Calculations on Ti_2 on bare Si(100)-p(2×2) featuring buckled surface dimers, no passivation (best structure from the search, no reaction with the substrate) with r2SCAN+rVV10 (remark: this method missed its lab check; may include a change of the surface itself; an atom lies within the surface; the intact adatom is only metastable; rests on an intact structure that is metastable against reacting with the surface; the flat form isn't level) yield an energy gain per atom on clustering of isolated adatoms (positive if clustering is favorable) of -0.41 eV and a ΔE for detaching one adatom to infinite separation on the surface of -0.82 eV.
With HSE06+D3(BJ)//r2SCAN+rVV10, we obtain for a 6-atom Ag cluster on β-Si3N4(10-10) with 4.5 NH2 and 4.5 NH per nm² (lowest form found, unreacted with the surface) (remark: the same calculation in r2SCAN+rVV10 missed its lab check; may include a change of the surface itself) an energy gain per atom on clustering of isolated adatoms (positive if clustering is favorable) of 1.23 eV, an energy released per atom on forming the adsorbed cluster from free gas-phase atoms (positive if exothermic) of 1.83 eV and an E<sub>frag</sub> (4 + 2 atoms, fragments adsorbed) of 0.35 eV.